{"compound": "tetragonal TiWCo3Pt3", "space_group": "P-4m2, #115", "method": "DFT (PBEsol)", "total magnetic moment per atom [μ_B/atom]": 0.4}
{"compound": "EuCoO3", "space_group": "Pnma", "system": "(001) surface, 10.5 Å film", "method": "HSE06 hybrid DFT", "total magnetic moment per atom [μ_B/atom]": 1.4}
{"compound": "tetragonal Co3Pt2Al", "space_group": "P4/mmm, #123", "method": "DFT (PBEsol)", "total magnetic moment per atom [μ_B/atom]": 0.7}
{"compound": "hexagonal NpBr3", "space_group": "P6_3/m, #176", "method": "HSE06 hybrid DFT", "total magnetic moment per atom [μ_B/atom]": 1.0}
{"compound": "orthorhombic MnFeAl2 (1 1 0)", "space_group": "Cmcm, #63", "system": "12.2 Å film", "method": "DFT (PBEsol)", "total magnetic moment per atom [μ_B/atom]": 0.8}
{"compound": "tetragonal Y2CoAg (1 1 0)", "space_group": "P4/mmm, #123", "system": "7.1 Å film", "method": "r2SCAN meta-GGA", "total magnetic moment per atom [μ_B/atom]": 0.1}
{"compound": "La2CoPtO6", "space_group": "P21/c", "system": "(010) surface, 5.8 Å film", "method": "PBEsol+SOC", "total magnetic moment per atom [μ_B/atom]": 0.3}
{"compound": "tetragonal Fe8Ni (1 0 0)", "space_group": "I4/mmm, #139", "system": "8.4 Å film", "method": "DFT (PBEsol)", "total magnetic moment per atom [μ_B/atom]": 2.4}
{"compound": "U2SiGeO8", "space_group": "I-4", "method": "LDA (VWN)", "total magnetic moment per atom [μ_B/atom]": 0.3}
{"compound": "Li2RuBr6", "space_group": "P-31m", "system": "sheet, 2 layers", "method": "DFT-LDA", "total magnetic moment per atom [μ_B/atom]": 0.2}
{"compound": "rhombohedral Mn3Si", "space_group": "R-3m, #166", "method": "DFT (PBEsol)", "total magnetic moment per atom [μ_B/atom]": 1.2}
{"compound": "Sc2CoGa", "system": "(110) thin film, about 9 Å thick", "method": "r2SCAN meta-GGA", "remark": "not the ground state", "total magnetic moment per atom [μ_B/atom]": 0.1}
{"compound": "tetragonal Cs4RhO4 (1 0 0)", "space_group": "I4/m, #87", "system": "12.9 Å film", "method": "sX-LDA", "remark": "not the ground state", "total magnetic moment per atom [μ_B/atom]": 0.3}
{"compound": "hexagonal VSe2", "space_group": "P6_3/mmc, #194", "system": "isolated sheet, 2 layers", "method": "HSE06+D3(BJ)", "total magnetic moment per atom [μ_B/atom]": 0.4}
{"compound": "tetragonal Nb8Co (1 0 0)", "space_group": "I4/mmm, #139", "system": "14.4 Å film", "method": "HISS", "total magnetic moment per atom [μ_B/atom]": 0.2}
{"compound": "tetragonal Zr3Fe", "space_group": "P4/mmm, #123", "method": "HSE06 hybrid DFT", "total magnetic moment per atom [μ_B/atom]": 0.2}
{"compound": "trigonal V3SnSe8", "space_group": "P-3m1, #164", "method": "BEEF-vdW", "total magnetic moment per atom [μ_B/atom]": 0.3}
{"compound": "Ir2BiO6", "space_group": "P-31m", "method": "HSE06 hybrid DFT", "remark": "not the ground state", "total magnetic moment per atom [μ_B/atom]": 0.3}
{"compound": "monoclinic MnCuSn2S6", "space_group": "Pm, #6", "method": "HSE06 hybrid DFT", "total magnetic moment per atom [μ_B/atom]": 0.4}
{"compound": "monoclinic VAlO3 (1 0 0)", "space_group": "P2_1/m, #11", "system": "14.7 Å film", "method": "HISS", "remark": "not the ground state", "total magnetic moment per atom [μ_B/atom]": 0.4}
{"compound": "CeTeCl", "system": "(001) film, about 8 Å thick, with S for the outermost Te", "method": "DFT (PBEsol)", "total magnetic moment per atom [μ_B/atom]": 0.3}
{"compound": "monoclinic Rb2P2MnS6 (0 1 0)", "space_group": "P2_1/c, #14", "system": "18.3 Å film", "method": "r2SCAN meta-GGA", "total magnetic moment per atom [μ_B/atom]": 0.5}
{"compound": "MnPd4", "space_group": "I4/m", "method": "PBEsol+SOC", "remark": "not the ground state", "total magnetic moment per atom [μ_B/atom]": 1.0}
{"compound": "L12 TiCo3", "space_group": "Pm-3m", "method": "OFR2", "total magnetic moment per atom [μ_B/atom]": 0.7}